substitutional Si at the Ni site 1.4 Å below the Al-terminated NiAl(100) surface / rev-vdW-DF2 (remark: this method missed its lab check on pure metals; the clean slab may be magnetic; metastable, as the impurity lies over 1 eV lower away from the site) / substitution energy of Si for Ni relative to solid Si and ferromagnetic bulk Ni 1.91 eV
As in place of one Ti atom 4.5 Å below the Si-terminated C49-TiSi2(021) surface, axes a < c < b, As relaxes off the site / r²SCAN+rVV10 on rescaled rev-vdW-DF2 geometries (remark: the same calculation in rev-vdW-DF2 missed its lab check on pure metals; the real surface would probably be partly covered by its own adatoms; metastable, as a structure with a displaced host atom lies lower) / substitutional impurity formation energy (μ_As set by gaseous AsH3 minus 3/2 H2, μ_Ti by bulk solid Ti) 4.16 eV
Nb_Mo defect 1.4 Å below the Mo(100) surface / RPBE on rescaled rev-vdW-DF2 geometries (remark: the same calculation in rev-vdW-DF2 missed its lab check on pure metals) / E_f(Nb_Mo) with respect to solid Nb and Mo -0.21 eV / impurity segregation energy, E(this site) − E(same site type 4.6 Å deep) -0.01 eV
Sc-terminated ScSi(010) slab with S substituted at one Sc site 4.8 Å below the surface, axes c < a < b, S relaxes off the site / r²SCAN+rVV10 on rescaled rev-vdW-DF2 geometries (remark: the same calculation in rev-vdW-DF2 missed its lab check on pure metals) / S_Sc defect formation energy with chemical potentials from gas-phase H2S minus H2 for S and the elemental solid for Sc 2.46 eV
B substituted for a single top-layer atom at the (111) face of ferromagnetic Ni / BEEF-vdW on rescaled rev-vdW-DF2 geometries (remark: the same calculation in rev-vdW-DF2 missed its lab check on pure metals) / substitution energy ΔE_sub (B source: BH3 gas minus 3/2 H2, Ni sink: bulk ferromagnetic Ni) -0.50 eV / impurity segregation energy, E(this site) − E(same site type 4.0 Å deep) -0.44 eV